Simulation summary

Task: estimate the r²SCAN+rVV10 result for AsCuLi<sub>2</sub> in P6<sub>3</sub>/mmc.
Answer: volume 14.6 Å³/atom

Task: estimate the r²SCAN result for Ru2Al3 in I4/mmm.
Answer: transparency bandwidth above the lowest plasmon energy 0.00 eV, spectral bandwidth of optical hyperbolicity 0.50 eV, chroma 3, lightness index L* 70, a* (redness/greenness) -1 and yellowness (b*) 3

Task: estimate the r²SCAN result for NbBO4 in I41/amd.
Answer: ε<sub>∞</sub> (r2SCAN) 5.47

Task: estimate the r²SCAN+rVV10 result for elpasolite CoCs<sub>2</sub>F<sub>6</sub>K.
Answer: total magnetic moment per atom 0.00 μ_B/atom

Q: What does PBEsol give for HPd<sub>3</sub>Y in P6<sub>3</sub>/mmc?
A: The ρ(300 K) is 11.0 μΩ-cm.

Q: What does r²SCAN, from the optical spectrum give for MgCuGa2 in Cmcm?
A: The ħω_p (Drude) is 6.38 eV.

Task: estimate the PBEsol result for Ge3N4 in I-43d.
Answer: m*<sub>e</sub> along the lightest axis 0.22 m₀, heaviest principal electron mass 0.22 m₀, conduction-band density of states effective mass 0.21 m₀, energy separation to the next conduction band at the CBM 1.21 eV, minimum interband spacing to the next-higher band over near-edge electron states 1.09 eV and m<sub>h</sub>* along the lightest direction 1.84 m₀

Q: What does the Wannier-Mott model (on r²SCAN's masses and permittivity) give for MgNa<sub>2</sub>S<sub>4</sub>Sn in P2/m?
A: The excitonic binding energy E<sub>B</sub> from the Mott–Wannier model is 0.104 eV and the exciton radius in the hydrogenic Wannier-Mott model is 13.4 Å.

Task: estimate the HSE06 result for K<sub>3</sub>RbTe<sub>4</sub> in P-6m2.
Answer: calculated E<sub>g</sub>^dir 1.00 eV

Q: What does r²SCAN give for CErRe<sub>2</sub>Si in Cmcm?
A: The volume is 15.3 Å³/atom.

Q: What does r²SCAN give for Na<sub>2</sub>O<sub>3</sub>Pb in C2/m?
A: The shear elastic modulus is 49 GPa and the modulus of elasticity is 121 GPa.

Q: What does r²SCAN give for orthorhombic perovskite CaO<sub>3</sub>Zr?
A: The electron effective mass is 1.00 m₀.

Task: estimate the r²SCAN+rVV10 result for Cl<sub>2</sub>IIn<sub>3</sub> in Cmcm.
Answer: D<sub>calc</sub> 4.63 g/cm^3, energy above the convex hull of competing phases 55 meV atom⁻¹ and cohesive energy E<sub>c</sub> 2.80 eV atom⁻¹

Task: estimate the r²SCAN+rVV10 result for Cl<sub>6</sub>I<sub>3</sub>Sc in R-3.
Answer: D<sub>calc</sub> 3.38 g/cm^3 and cohesive energy E<sub>c</sub> 2.74 eV atom⁻¹

Q: What does PBEsol give for BO<sub>3</sub>Sb in P2<sub>1</sub>/c?
A: The static relative permittivity is 26.5.

Q: What does PET-MAD, harmonic (on a structure that the potential relaxed and DFT didn't) give for Ba<sub>3</sub>Bi<sub>2</sub>HK in Immm (element: Ba)?
A: The lowest Γ-point optical phonon frequency from a machine-learned potential (negative if imaginary) is -77 1/cm, the maximum phonon frequency at Γ from a machine-learned interatomic potential (no NAC) is 836 1/cm, the lowest cell-doubling zone-boundary phonon frequency (MLIP, imaginary modes shown as negative) is -58 1/cm, the frequency of the most unstable phonon mode with a machine-learned interatomic potential (negative, or 0 if all modes are stable) is -77 1/cm and the maximum phonon frequency (machine-learning potential) is 957 1/cm.

Q: What does G0W0 from r²SCAN (with r²SCAN's spin-orbit coupling added) give for CaCsI<sub>3</sub> in P6<sub>3</sub>/mmc?
A: The calculated minimum direct band gap (G0W0+SOC) is 5.81 eV and the calculated ΔE<sub>g</sub> (direct minus fundamental, SOC-corrected G0W0) is 0.00 eV.

Task: estimate the r²SCAN, for the best-conducting or the mean polarisation result for NbO<sub>3</sub>Ra in Pm-3m.
Answer: lowest plasmon energy (best-conducting or mean polarization) 2.09 eV

Q: What does the Bethe-Salpeter equation for an X-ray absorption spectrum (on r²SCAN's bands) give for F<sub>10</sub>HPPb<sub>2</sub> in P-1?
A: The BSE absorption cross-section at the first P K-edge peak is 1.653 Mb.

Q: What does r²SCAN+rVV10 give for Ba<sub>2</sub>Te<sub>4</sub>Zr in Pbam (remark: without LO-TO splitting)?
A: The highest optical phonon frequency at Γ is 203 1/cm.

Q: What does r²SCAN give for RaCaPb2F8 in I-4m2?
A: The ΔH<sub>f</sub> is -3.32 eV atom⁻¹.

Task: estimate the Boltzmann equation in PET-MAD, on a structure that the potential relaxed and DFT didn't result for O<sub>5</sub>S<sub>2</sub>Ti<sub>2</sub>Y<sub>2</sub> in I4/mmm (temperature: 300).
Answer: ratio of coherences' conductivity κ<sub>C</sub> to total lattice thermal conductivity at 300 K (Boltzmann equation, machine-learned force field) 7 %, proportion of heat-carrying phonon scattering due to 4-phonon interactions at 300 K (Peierls-Boltzmann equation, machine-learning force field) 6 % and phonon mean free path at 50% cumulative lattice thermal conductivity at 300 K (BTE, machine-learning potential) 19.1 nm

Task: estimate the r²SCAN+rVV10 result for Ag<sub>2</sub>F<sub>12</sub>InSc in P-1.
Answer: calculated band gap 1.12 eV

Q: What does r²SCAN+rVV10 give for Br<sub>6</sub>KV in I-4?
A: The frequency of the lowest-lying optical mode is 21 1/cm, the maximum phonon frequency ω<sub>max</sub> at Γ (with NAC) is 282 1/cm and the in-phase vibration frequency of K and its periodic replicas is 95 1/cm.